At the PET-OMat-S (machine-learned potential) level, AgGaLa$_6$ in I4/mmm (remark: without LO-TO splitting) shows a highest Γ-point phonon frequency of 122 cm-1.
According to MACE-MPA-0 (machine-learned potential), C$_2$FeY$_2$ in C2/m (remark: without LO-TO splitting) has a highest Γ-point phonon frequency of 652 cm-1.
At the SevenNet-0 (machine-learned potential) level, Y3IrAu2In3 in P-62m (remark: without LO-TO splitting) shows a highest Γ-point phonon frequency of 138 cm-1.
At the MACE-MPA-0 (machine-learned potential) level, GeSc$_2$ in P4/nmm (remark: without LO-TO splitting) shows a highest Γ-point phonon frequency of 246 cm-1.